Simulation summary

| Crystal | Symmetry | Theory | Remark | Formation energy [eV per atom] |
|---|---|---|---|---|
| SrCaNb2O6 | Imm2 | r2SCAN+rVV10 | doubtful: it includes the strain energy of another functional's geometry | -3.05 |
| HfZr3Ru2N6 | P-3m1 | GGA-PBEsol | - | -0.89 |